First-principles data

AlP (F-43m) with Be on 6.25% of the Al sites (1.5×10²¹ cm⁻³), periodic array of neutral dopants, at the undoped r2SCAN lattice, no spin-orbit coupling by r²SCAN (remark: not checked against measurements) => VBM energy of the doped crystal relative to the pristine VBM, after alignment at the host cores 0.158 eV, unfolded weight at the valence band edge E$_v$ 98 %, percentage contribution of beryllium to the valence band maximum (VBM) 1.6 %, dopant-induced CB edge shift (host-core reference) 0.145 eV, conduction-band-edge spectral weight after doping 100 %, beryllium character of the conduction band edge 1.7 %
4H-SiC (P63mc) with Cd on 1.56% of the C sites (7.6×10²⁰ cm⁻³), periodic array of neutral dopants, site beside 4 Si (hexagonal), at the undoped r2SCAN lattice, site symmetry 3m, no spin-orbit coupling by HSE06 on r2SCAN geometries (remark: not checked against measurements) => VBM energy of the doped crystal relative to the pristine VBM, after alignment at the host cores -0.104 eV, unfolded weight at the valence band edge E$_v$ 87 %, percentage contribution of cadmium to the valence band maximum (VBM) 0.4 %, exchange splitting of the valence band maximum (minority minus majority spin) 0.018 eV, dopant-induced CB edge shift (host-core reference) 0.052 eV, conduction-band-edge spectral weight after doping 89 %
InGaZnO$_4$:Lu (R3m, 11.1% substitution on the Zn site, [Lu] = 1.4×10²¹ cm⁻³), Ga/Zn layer-ordered crystal, periodic neutral dopants, pristine r2SCAN cell, no SOC by r²SCAN (remark: not checked against measurements) => VBM energy of the doped crystal relative to the pristine VBM, after alignment at the host cores -0.173 eV, unfolded weight at the valence band edge E$_v$ 79 %, percentage contribution of lutetium to the valence band maximum (VBM) 0.7 %, dopant-induced CB edge shift (host-core reference) -0.008 eV, conduction-band-edge spectral weight after doping 99 %, lutetium character of the conduction band edge 1.4 %
InSb (F-43m) with Be on 3.12% of the In sites (4.5×10²⁰ cm⁻³), periodic array of neutral dopants, at the undoped r2SCAN+rVV10 lattice, no spin-orbit coupling by r²SCAN (remark: not checked against measurements) => VBM energy of the doped crystal relative to the pristine VBM, after alignment at the host cores 0.027 eV, unfolded weight at the valence band edge E$_v$ 98 %, percentage contribution of beryllium to the valence band maximum (VBM) 0.3 %, dopant-induced CB edge shift (host-core reference) 0.058 eV, conduction-band-edge spectral weight after doping 99 %, beryllium character of the conduction band edge 0.9 %
Si3Ge (P-4m2) with In on 0.521% of the Si sites (1.9×10²⁰ cm⁻³), ordered alloy, periodic array of neutral dopants, site beside 2 Si and 2 Ge, at the undoped r2SCAN lattice, site symmetry mm2, no spin-orbit coupling by r²SCAN (remark: not checked against measurements; another form is close in energy, and other methods may prefer it) => VBM energy of the doped crystal relative to the pristine VBM, after alignment at the host cores 0.071 eV, unfolded weight at the valence band edge E$_v$ 83 %, percentage contribution of indium to the valence band maximum (VBM) 3.5 %, dopant-induced CB edge shift (host-core reference) 0.012 eV, conduction-band-edge spectral weight after doping 99 %, indium character of the conduction band edge 0.3 %
O_N-doped cubic BN (F-43m) at 1.56% N-site occupancy (1.3×10^21 cm^-3), non-SOC calculation, ordered array of neutral impurities, host at its undoped r2SCAN lattice constants by LAK on r2SCAN geometries (remark: not checked against measurements) => VBM energy of the doped crystal relative to the pristine VBM, after alignment at the host cores -0.053 eV, unfolded weight at the valence band edge E$_v$ 98 %, percentage contribution of oxygen to the valence band maximum (VBM) 0.6 %, dopant-induced CB edge shift (host-core reference) -0.111 eV, conduction-band-edge spectral weight after doping 97 %, oxygen character of the conduction band edge 2.0 %
F-43m 3C-SiC with V impurities filling 6.25% of the Si sites (N_V = 3.0×10²¹ cm⁻³), non-SOC calculation, ordered array of charge-neutral dopants, undoped r2SCAN cell parameters, dopant point group -42m by r²SCAN (remark: not checked against measurements; another form is close in energy, and other methods may prefer it) => VBM energy of the doped crystal relative to the pristine VBM, after alignment at the host cores -0.229 eV, unfolded weight at the valence band edge E$_v$ 87 %, percentage contribution of vanadium to the valence band maximum (VBM) 4.6 %, exchange splitting of the valence band maximum (minority minus majority spin) 0.015 eV, dopant-induced CB edge shift (host-core reference) 0.010 eV, conduction-band-edge spectral weight after doping 81 %
diamond-structure Si (Fd-3m) in which In replaces 0.781% of the atoms (N_In = 3.9×10²⁰ cm⁻³), non-SOC calculation, ordered array of neutral impurities, host at its undoped r2SCAN lattice constants by LAK on r2SCAN geometries (remark: not checked against measurements) => VBM energy of the doped crystal relative to the pristine VBM, after alignment at the host cores 0.164 eV, unfolded weight at the valence band edge E$_v$ 74 %, percentage contribution of indium to the valence band maximum (VBM) 9.2 %, dopant-induced CB edge shift (host-core reference) 0.026 eV, conduction-band-edge spectral weight after doping 99 %, indium character of the conduction band edge 0.6 %